DFT results

PBEsol on r2SCAN geometries predicts that Au diffusion by exchange with a vacancy in NiSi (space group Pnma, #62) (Si sublattice, paired with V_Si, lattice parameters b < a < c, rich limits at the elemental references or the onset of spontaneous vacancy formation, other compounds not considered) (remark: the same calculation in r2SCAN missed its lab check; diffusion in real samples may be far faster) has an activation energy for diffusion including vacancy formation in the nickel-rich limit of 2.27 eV and an activation energy for diffusion including vacancy formation in the silicon-rich limit of 3.45 eV.
PBEsol + Boltzmann transport with a constant mean free path predicts that V₃GeN (space group Cmcm, #63) (structure optimized with r2SCAN, axes chosen so that b > c > a) (remark: not checked against measurements; a lower, magnetic state may exist) has a transverse orbital magnetoresistance Δρ/ρ at Bλ = 100 T nm (averaged over three axes) of 1.8 %, a transverse orbital magnetoresistance Δρ/ρ at Bλ = 1000 T nm (averaged over three axes) of 37 %, a longitudinal orbital MR (three-axis average, field × mean free path = 100 T nm) of 0.80 % and a longitudinal orbital MR (three-axis average, field × mean free path = 1000 T nm) of 15 %.
rev-vdW-DF2 predicts that Ru(CH2C(CH)CH2)(CO)3 adsorbed on Ru/Si-terminated CsCl-type RuSi(110) (remark: this method missed its lab check) has a ΔE_form (ref. Ru(s), CH₄(g), H₂O(g), H₂(g)) of 8.63 eV.
DD-r2SCAN gives the N_O defect in monoclinic HfO₂ (space group P2₁/c, #14) (4-fold Hf-coordinated O site, mean distance 2.20 Å, total magnetic moment 1 μB for q = 0 and 0 μB for q = -1, metastable configuration for q = 0) (remark: one charge is never the lowest (negative U); the host also self-traps holes; such values missed their lab check) an Eem^vert (h⁺ capture, initial q = -1) of 0.80 eV and a vertical valence-band-to-defect transition energy, initial charge 0 of 3.34 eV.